We ran rVV10 on the copper chromium sulfide Cu2CrS4 (P-42m, tetragonal) and found that its atomic volume is 20.5 Å3/atom. We ran DFT (r2SCAN) on intermetallic Rh5Al (Cmmm, orthorhombic) and found that its atomic volume is 13.7 Å3/atom. When TiAl3-type VPt3 is calculated with HISS, the density of states within about 0.4 eV of the Fermi energy is 0.483 states/eV per atom, the spin polarization near the Fermi level is 45.12 % and the largest on-site spin moment is 2.058 Bohr magnetons. In experiments on VPt3 (phase not stated), the ordered moment is 1 μB (for V, 1.7 K, atomically ordered). We ran DFT (r2SCAN) on the cesium calcium iodide Cs2CaI4 (I4/mmm, tetragonal) and found that its ΔEf is -1.96 eV atom⁻¹. When a neutral Ti-on-Zn antisite in Ti4ZnN2 (Cmcm) (42-atom cell) is calculated with DFT (r2SCAN), the density of states within about 0.4 eV of the Fermi energy is 0.482 states/eV per atom. When an intermetallic Mg3Au2Ag2(10-11) slab (R-3m, rhombohedral) (11.7 Å thick) is calculated with DFT (LDA), the calculated energy band gap is 0.00 eV. We ran MACE-MPA-0 (machine-learned potential) on intermetallic TaRuAu (I4mm, tetragonal) (remark: without LO-TO splitting) and found that its ω_max(Γ) is 166 1/cm. When the (110) face of calcium hafnium oxide Ca2Hf3O8 (C2/m, monoclinic) (16.4 Å thick) is calculated with hybrid DFT (HSE06) (remark: doubtful: the run may have ended in a false, metastable or unconverged electronic or spin state), the IP is 7.04 eV. We ran DFT (r2SCAN) on a neutral silver vacancy in intermetallic RuAg2Zn5 (Fmmm, orthorhombic) (32-atom cell, chemical potentials of the pure elements) and found that its formation enthalpy is 0.45 eV. We ran hybrid DFT (HSE06) on an ordered Mg0.2Zn0.8S0.8Se0.2(100) slab (Imm2, orthorhombic) (3.9 Å thick) and found that its IP is 6.59 eV. When FeSn2 (iron distannide) (Fmmm, orthorhombic) is calculated with PBEsol+DMFT, the largest paramagnetic-state d-shell local moment at long times is 1.180 Bohr magnetons and the max. d-shell μ_inst is 2.008 Bohr magnetons. When an intermetallic HfIr2In(100) slab (I4/mmm, tetragonal) (8.6 Å thick) is calculated with DFT (r2SCAN), the work function φ is 4.31 eV.